formula, system, theory, remark, result
non-crystalline HfO₂ with 6.7 surface OH groups per square nanometer, "reaction O-H* + Hf(NMe2)4 → O-Hf(NMe2)3* + HNMe2 (Hf(NMe2)4 = tetrakis(dimethylamido)hafnium) at a full inhibitor layer of phenylphosphonic acid (bound by PhPO3H2 + OH* → PC6H5O3* + H* + H2O; 3.3 per nm²), 1.19 nm² slab cell, gas phase at 10 Pa", transition-state theory on rev-vdW-DF2//r²SCAN+rVV10, "not checked against measurements; a lower path may exist; a surface atom is drawn up, over an unknown barrier; one patch of a glass that a learned potential made; with estimated vibrations", "base-10 logarithm of the per-site net rate in s⁻¹ at 150 °C, assuming no competing reactions -28.5; base-10 logarithm of the per-site net rate in s⁻¹ at 250 °C, assuming no competing reactions -24.1; base-10 logarithm of the per-site net rate in s⁻¹ at 350 °C, assuming no competing reactions -21.1"
low-cristobalite SiO₂(101) carrying 4.9 single (non-geminal) silanols per nm², "reaction Ru(tmm)(CO)3 → Ru(tmm)(CO)2* + CO (Ru(tmm)(CO)3 = tricarbonyl(trimethylenemethane)ruthenium), 1.63 nm² periodic slab model", r²SCAN+rVV10, this method missed its lab check on barriers; a lower path may exist, energy barrier with respect to the adsorbed state 1.71 eV; TS energy relative to separated reactants 1.11 eV
bare TiN(100), "MoCl5 adsorbed on a full inhibitor layer of methanesulfonic acid (bound by MeSO3H → CH3SO3* + ½ H2; 5.6 per nm²), 1.78 nm² cell", transition-state theory on optB88-vdW//r²SCAN+rVV10, "not checked against measurements; the adsorbed precursor is ionized, so this holds only at about one per cell; with estimated vibrations", Arrhenius E_a for molecular desorption at 400 °C 0.88 eV; decadic logarithm of the molecular desorption rate constant in s⁻¹ at 250 °C 8.3; decadic logarithm of the molecular desorption rate constant in s⁻¹ at 400 °C 10.2; decadic logarithm of the molecular desorption rate constant in s⁻¹ at 550 °C 11.4
bare W(110) slab, "reaction [C3H2N2]H* + Hf(NMe2)4 → [C3H2N2]Hf(NMe2)3* + HNMe2 (Hf(NMe2)4 = tetrakis(dimethylamido)hafnium) at a full inhibitor layer of imidazole (bound by imidazole → C3H3N2* + ½ H2; 6.1 per nm²), less one molecule per cell,, 1.48 nm² slab cell, gas phase at 10 Pa", transition-state theory on optB88-vdW//r²SCAN+rVV10, not checked against measurements; with estimated vibrations, "base-10 logarithm of the per-site net rate in s⁻¹ at 150 °C, assuming no competing reactions -7.4; base-10 logarithm of the per-site net rate in s⁻¹ at 250 °C, assuming no competing reactions -7.2; base-10 logarithm of the per-site net rate in s⁻¹ at 350 °C, assuming no competing reactions -7.1"
"Ru(0001)-(2×2)-O (0.25 ML, hcp sites)", "reaction Ru(tmm)(CO)3 → C7H5O3Ru* + H* (by C-H scission, on the surface's metal atoms; Ru(tmm)(CO)3 = tricarbonyl(trimethylenemethane)ruthenium) at a full inhibitor layer of aniline (bound by aniline → C6H6N* + ½ H2; 4.0 per nm²), 1.76 nm² periodic slab model", r²SCAN+rVV10, "not checked against measurements; an unconfirmed saddle; includes a rearrangement of the surface; the inhibitors move aside, over an unknown barrier", "TS energy relative to separated reactants 1.59 eV; energy barrier with respect to the adsorbed state 2.13 eV; shift of the transition-state energy by the inhibitor, inhibited less uninhibited surface, each at its best site 3.71 eV"